Computed values

rhombohedral Mg6IrZn12 (R-3, no. 148), Mössbauer signal from 193Ir nuclei; r²SCAN; Ir isomer shift relative to Ir metal: -0.12 mm/s
Tb6Co2Ga (Immm); r²SCAN; modulus of elasticity in shear: 28.1 GPa; Young's modulus (Y): 72.0 GPa; ν: 0.28; theoretical density: 8.65 g cm⁻³; inverse volume compressibility: 55.0 GPa; universal anisotropy index A^U: 0.03
cubic HfNiIrSn (F-43m, no. 216); r²SCAN; Fermi-level DOS including spin-orbit effects: 0.64 per eV per atom
tetragonal Y2Pt3CuGe4 (P-4m2, no. 115); r²SCAN; intensity reflection coefficient at 450 nm: 42 %; intensity reflection coefficient at 550 nm: 45 %; intensity reflection coefficient at 633 nm: 54 %; intensity reflection coefficient at 650 nm: 56 %
hexagonal Ti3NiRh2Ga3 (P-62m, no. 189); r²SCAN; Ni–Ga nearest-neighbor distance: 2.43 Å; Rh–Ga nearest-neighbor distance: 2.60 Å; Ti–Rh nearest-neighbor distance: 2.66 Å
monoclinic NaAsI4 (C2/c, no. 15); r²SCAN+rVV10; ⟨V_Bader⟩(Na): 10.0 Å³; ⟨V_Bader⟩(As): 19.3 Å³; ⟨V_Bader⟩(I): 47.8 Å³
monoclinic Hf2PtCu (P2_1/m, no. 11); r²SCAN; bare intraband plasma frequency ħω_p: 3.06 eV; minimum unscreened ħω_p over polarizations: 2.63 eV; lowest bulk plasmon energy: 15.48 eV; negative of the ratio of the real to the imaginary part of the permittivity at 633 nm: 0.16; αs (opaque sample): 45 %; T_lum (film thickness 10 nm): 28 %
tetragonal RaLa2Mn2O7 (I4/mmm, no. 139); r²SCAN+U; ⟨V_Bader⟩(Ra): 23.2 Å³; ⟨V_Bader⟩(La): 18.3 Å³; ⟨V_Bader⟩(Mn): 7.8 Å³; ⟨V_Bader⟩(O): 12.7 Å³